- t-O2Zr, -2.4% uniaxial deformation along [001]: PBEsol wavenumber of the lowest-lying optical phonon at the Brillouin zone centre (negative if imaginary) 140.2 cm-1
- ordered Hf0.75Ti0.25O2 [P2/m, monoclinic], (100) in-plane biaxial strain of +1%, no out-of-plane cell relaxation: SCAN E_strain 3.658 meV per atom, mean in-plane stress σ∥ (positive = tensile) 5.463 GPa
- CHf2O [R-3m, rhombohedral]: SevenNet-l3i5 (machine-learned potential) (remark: without LO-TO splitting) ω_max(Γ) 620 cm-1
- IMgPZn, isolated sheet, uniaxially strained in-plane by +3%, normal to a shortest lattice vector: PBE computed smallest direct gap 0.962 eV